First-principles data

1. monoclinic Be2Zn3SSe4 (Cm), S_i[0], 30-atom supercell: DFT-HSE06 calculated maximum gap around the Fermi energy 3.357 eV, calculated HOMO-LUMO gap 3.357 eV
2. wurtzite MgTe, Sn_Mg, sublattice concentration 1/24: r2SCANh calculated maximum gap around the Fermi energy 2.480 eV, calculated HOMO-LUMO gap 2.480 eV; vs observed: undoped MgTe (β, wurtzite, P63mc): band gap = 3.49 eV (direct)
3. monoclinic AlNbO4 (C2/m), Hf_Al, 12.5% Hf-doped: MS1 calculated maximum gap around the Fermi energy 3.807 eV, calculated HOMO-LUMO gap 0.000 eV
4. ordered HfS0.5Se1.5, Sb_Se (site 1 of 3) in a sheet, sublattice concentration 1/18: DFT-HSE06 calculated maximum gap around the Fermi energy 0.753 eV, calculated HOMO-LUMO gap 0.000 eV
5. tetragonal ordered In0.8Ga0.2P0.6Sb0.4 (I-4m2): GW (G0W0 from r2SCAN) calculated maximum gap around the Fermi energy 0.534 eV, calculated HOMO-LUMO gap 0.534 eV
6. HfGeO4 (I41/a): DFT-HSE06 calculated maximum gap around the Fermi energy 6.178 eV, calculated HOMO-LUMO gap 6.178 eV
7. monoclinic ordered Ga0.25Al0.75P0.25Sb0.75 (Pm), Si_Al (site 1 of 3), sublattice concentration 1/12: DFT-HSE06 calculated maximum gap around the Fermi energy 0.806 eV, calculated HOMO-LUMO gap 0.000 eV
8. tetragonal CaBiO2I (I4mm): GW (G0W0 from r2SCAN) calculated maximum gap around the Fermi energy 3.360 eV, calculated HOMO-LUMO gap 3.360 eV
9. monoclinic ScInF4 (C2/c), Hg_In, sublattice concentration 1/6: DFT-r2SCAN calculated maximum gap around the Fermi energy 1.938 eV, calculated HOMO-LUMO gap 0.461 eV
10. monoclinic Cd3SbClI2 (Pm), Te_I (2-fold site), sublattice concentration 1/8: DFT-r2SCAN calculated maximum gap around the Fermi energy 0.800 eV, calculated HOMO-LUMO gap 0.000 eV
11. majindeite (Mg2Mo3O8): B1WC (remark: doubtful: this method may have relaxed the cell to another structure than the given one) calculated maximum gap around the Fermi energy 1.960 eV, calculated HOMO-LUMO gap 1.960 eV
12. BeZn7Te8 (Amm2), Sb substituting for Te (site 3 of 4), 12.5% Sb: DFT-HSE06 calculated maximum gap around the Fermi energy 1.835 eV, calculated HOMO-LUMO gap 0.000 eV
13. orthorhombic VAl4O7 (Cmcm), Va_O[0] (site 3 of 3), 24-atom supercell: r2SCAN0 calculated maximum gap around the Fermi energy 4.219 eV, calculated HOMO-LUMO gap 4.219 eV, total spin moment per cell 6 Bohr magnetons, largest local magnetic moment (spin contribution) 2.475 Bohr magnetons
14. wurtzite-stannite Cu2ZnGeS4 (Pmn21): HISS calculated maximum gap around the Fermi energy 2.304 eV, calculated HOMO-LUMO gap 2.304 eV; vs observed: band gap = 2.1 eV (orthorhombic)
15. melilite-type Ba2MgGe2O7, S_O (next to 1 Ge), sublattice concentration 1/14: DFT-HSE06 calculated maximum gap around the Fermi energy 4.501 eV, calculated HOMO-LUMO gap 4.501 eV
16. triclinic ZnN6 (P1), Al_Zn, sublattice concentration 1/4: DFT-HSE06 (remark: doubtful: the cells may differ in a second way, such as a distortion that only some of them made, so their differences needn't come from the stated change) calculated maximum gap around the Fermi energy 3.183 eV, calculated HOMO-LUMO gap 0.000 eV